DFT (r2SCAN) run on GaTiN₂ (space group P3m1, trigonal) finished: V/N = 10.4 Å³/atom
r2SCAN+rVV10 run on Bi3O4 (space group C2/c) finished: magnetic moment per atom = 0.00 μ_B/atom
DFT (r2SCAN) run on BiSnSbO₆ (space group P312, trigonal) finished: bulk elastic modulus = 146 GPa
the RPA on a second structure type (on r2SCAN's orbitals) run on zincblende lithium bromide finished: random phase approximation (RPA) energy difference, rocksalt (RS) minus this structure = -3 meV atom⁻¹
DFT (r2SCAN) run on CuAl₂PN₄ (space group Pnma, orthorhombic) finished: V/N = 10.2 Å³/atom
DFT (r2SCAN) run on Mo₂CoSn (space group Pmmm, orthorhombic) finished: V/N = 15.5 Å³/atom
DFT (r2SCAN) run on Li₂GeIrO₆ (space group Pnn2, orthorhombic) finished: V/N = 9.8 Å³/atom
DFT (r2SCAN) run on Th2HfTaSb2 (space group Immm) finished: bulk elastic modulus = 112 GPa